compound  method  breaking Mo-N bond distance at the TS [Å]  magnitude of the imaginary vibrational wavenumber at the saddle point, slab kept rigid [cm-1]  net atomic Bader charges summed over the adsorbate in the transition state [e]  ZPVE correction to the forward barrier height [eV]
the reaction Mo((CH3)3CN)2* → Mo((CH3)3CN)* + (CH3)3CN* on Mo/Si-terminated tetragonal MoSi2(110)  rev-vdW-DF2  2.89  239  -1.52  -0.06